First-principles data

| crystal | space group | case | theory | theoretical electronic band gap [eV] | experimental value |
|---|---|---|---|---|---|
| BiNbO$_4$ (bismuth niobate) | C2/c | -2% biaxial strain parallel to (001) | DFT (PBEsol) | 2.50 | unstrained BiNbO4 (phase not stated): band gap = 2.6 eV |
| TiTa$_2$V$_3$C$_6$ | P4mm | - | AM05 | 0.00 | - |
| Na$_2$KSb | Fm$\bar{3}$m | - | GW (G₀W₀@PBE) | 1.53 | band gap = 1.0 eV (cubic, p-type photocathode) |
| MgYScAl | F-43m | - | HISS | 0.00 | - |